According to HISS, an O vacancy plus added NH near the interface between amorphous Al2O3 and the amorphous InGaZnO4 beneath it (at a depth of 5.1 Å in amorphous Al2O3 from interface 1) (remark: one site in one model; shallow levels aren't counted) has a stable charge state at the VBM of amorphous InGaZnO4 of 2 e and a q(E_F = E_CBM), a-InGaZnO4 of 0.00 e.

According to TASK, an O vacancy plus added NH near the interface between amorphous SiO2 and the amorphous InGaZnO4 beneath it (at a depth of 3.3 Å in amorphous InGaZnO4 from interface 1) (remark: one site in one model; shallow levels aren't counted; the passivant doesn't stay bonded at the defect; includes a wider rearrangement of the stack) has a stable charge state at the VBM of amorphous InGaZnO4 of 4 e and a q(E_F = E_CBM), a-InGaZnO4 of 0.00 e.